Calculated properties

Compound	Space group	Case	Method	Remark	Result
SrGaB2S3O3	#1	-	SevenNet-0 (machine-learned potential)	doubtful: it relaxed to a cell whose proportions differ from the given one's by over 8%	ΔEf -1.54 eV per atom
MnGe4	#229	-	DFT-LDA	-	V/N 17.2 A^3/atom
InAlAsSb	#25	-2.4% equibiaxial strain in (100)	AK13	-	computed minimum vertical band gap 1.329 eV
GeSiCSn	#156	at 15 GPa	r2SCAN meta-GGA	-	V/N 16.5 A^3/atom
AgCuCdGeS4	#82	-	HSE06 hybrid DFT	-	computed VBM–CBM gap 1.55 eV
Ba2HfS4	I4/mmm	-2.25% biaxial strain in the (001) plane	r2SCAN meta-GGA	-	strain perpendicular to the (001) plane 1.234 %
ordered MoGe0.5Si1.5	#5	-	optB88-vdW	doubtful: it includes the strain energy of another functional's geometry	ΔEf -0.11 eV per atom
Co2NiMgN	#123	-	HSE06 hybrid DFT	doubtful: the cell isn't fully relaxed	bulk modulus B 164 GPa
Ag5Sn	R32	-	DFT (PBEsol)	-	min. optical phonon freq. at Γ (imag. as negative) 69.88 1/cm
Ba3MgGe2	Pn-3m	-	HSE06 hybrid DFT	-	computed VBM–CBM gap 0.00 eV
Nb4CuAgAl6	C2/m	-	r2SCAN meta-GGA	-	theoretical density 6.100 g/cm³; mean NN distance 2.754 angstrom; a 7.878 angstrom; b-axis lattice constant 7.785 angstrom; lattice parameter c 6.558 angstrom; conventional unit-cell parameter β 107.4 deg
CsRb2KAu2Bi2	#6	-	DFT (PBEsol)	doubtful	one-third of the trace of the high-frequency dielectric tensor 8.697; orientationally averaged refractive index in the long-wavelength limit 2.949
Mg5PdAl	#123	-	DFT (PBEsol)	-	electrical resistivity at 300 K 6.8 μΩ-cm
Ti2C	Fd-3m	-	LAK	-	N(E) within ~0.4 eV of EF 0.507 states/eV per atom
MgInAlO4	R3m	-1% uniaxial strain along [0001]	MACE-MPA-0 (machine-learned potential)	-	V/N 11.5 A^3/atom
In2SMoO8	#65	-	r2SCAN meta-GGA	without LO-TO splitting	highest optical phonon frequency at Γ 832 1/cm